Computed values

With PBEsol, we obtain for Sc3CoAl3Ge2 in P-62m, hexagonal (+1.5% biaxial strain in the (10-10) plane) an average volume per atom of 16.8 Å3/atom. With HSE06+D3(BJ), we obtain for SiS (silicon(II) sulfide) in Cmc21, orthorhombic (+3% biaxial strain in the (010) plane, other dimensions held) (remark: doubtful) a calculated band gap Eg of 0.61 eV. With PBEsol, we obtain for Al4P3As in R3m, rhombohedral (-1.5% biaxial strain in the (0001) plane) a minimum optical phonon frequency ω_min at the Γ point (imaginary modes negative) of 65.48 1/cm, an isotropic average of the lattice thermal conductivity tensor at 300 K of 41.77 W/(m·K), a lattice contribution to the thermal conductivity normal to the c axis at 300 K of 48.68 W/(m·K) and a lattice thermal conductivity (κxx + κyy + κzz)/3 at 300 K with one isotope per element of 41.77 W/(m·K). Calculations on MgLuY in I4mm (on the lattice of MgLaY) with r²SCAN+rVV10 yield a calculated band gap Eg of 0.00 eV.